DFT results

According to DFT (r2SCAN), the (321) surface of tetragonal Mo5Si3 (space group I4/mcm) has a work function of 4.39 eV.
According to r²SCAN+rVV10, a (301) slab of intermetallic Hg8In (space group I4/mmm) has a work function of 4.29 eV.
At the r²SCAN+rVV10 level, the (001) surface of Ba2W2N5 (space group C2/m) shows a work function of 1.46 eV.
At the DFT (r2SCAN) level, a (100) slab of intermetallic Li3ZnAl2 (space group I41/amd) shows a work function of 3.99 eV.
At the DFT (r2SCAN) level, the (001) surface of BaIrIn4 (space group Pmma) shows a work function of 2.73 eV.
According to DFT (r2SCAN), a (010) slab of CrB-type MnB has a work function of 3.66 eV.
According to r²SCAN+D4, a (10-14) slab of pilsenite (Bi4Te3) has a work function of 4.34 eV.
According to DFT (r2SCAN), a (501) slab of V-phase Nb4Ni4Si7 (no spin) has a work function of 4.53 eV.
According to r²SCAN+rVV10, a (10-1) slab of Sc6Sb5Te (space group C2/m) has a work function of 4.00 eV.
At the DFT (r2SCAN) level, a (010) slab of intermetallic Cu2Al (space group Cmcm) shows a work function of 4.67 eV.
According to r²SCAN+rVV10, a (100) slab of intermetallic La2UTc2 (space group C2/c) has a work function of 2.98 eV.
According to DFT (r2SCAN), a (31-1) slab of titanium vanadium carbide (Ti2V2C3) (space group C2/m) has a work function of 4.14 eV.